Computed values

DFT-r2SCAN gives WNb5 (No. 65) a states at the Fermi level of 1.16 per eV per atom.
DFT-r2SCAN gives Mo3FePtN (P213) (remark: metallic, and in good metals electrons carry most of the heat) a bulk over shear modulus of 2.52, a longitudinal sound speed of 6.02 km/s, a transverse sound speed of 3.07 km/s, a mean sound speed of 3.44 km/s, a Debye temperature of 435 K and a minimum lattice thermal conductivity of 1.2 W/(m K).
DFT-r2SCAN gives Sn2In2BaLi2 (No. 166) a field gradient Vzz (Li) of -0.03 ×10²¹ V/m², a field gradient Vzz (Ba) of 2.63 ×10²¹ V/m², a field gradient's asymmetry (Ba) of 0.00, a quadrupole coupling size (Ba) of 15.0 MHz, a highest NQR line (Ba) of 7.51 MHz and a field gradient Vzz (In) of -0.55 ×10²¹ V/m².
DFT-r2SCAN predicts that TiHfCuS4 (No. 74) has a shear modulus of 38.8 GPa, a Young's modulus of 102 GPa, a Poisson ratio of 0.31, a density of 5.25 g/cm³, a hydrostatic bulk modulus of 89.8 GPa and a universal anisotropy index of 0.14.